DFT results

Compound; Symmetry; Case; Method; Remark; Result
CoAl3; Pm-3m; +3% uniaxial strain along [111]; GGA-PBEsol; doubtful; mean transverse strain ε_trans -0.825 %
GaAl2P3; I-4m2; -2% biaxial strain in the (100) plane; LDA; -; atomic volume 20 Å3/atom